Calculated properties

The Ga(In)× defect (site 3 of 3) in ordered In₀.₃₇₅Ga₀.₆₂₅Se₀.₇₅S₀.₂₅ (space group P3m1, no. 156) (48-atom cell, from the pure elements) was studied in PET-OMat-S+D3(BJ) (machine-learned potential), where its ΔEf equals -0.30 eV.
SiGe3C6 (space group Cm) was studied in DFT (r2SCAN), where its electron effective mass equals 0.45 m0.
A neutral Rb interstitial in Rb3RhF6 (space group P-1) (30-atom cell, from the pure elements) was studied in r2SCAN+D3(BJ), where its ΔEf equals -0.65 eV.
The Ni(Rh) defect in RhPtCu₆ (space group P4/mmm, no. 123) (1 in 4) was studied in DFT-PBEsol, where its substitution energy E_sub equals -0.08 eV.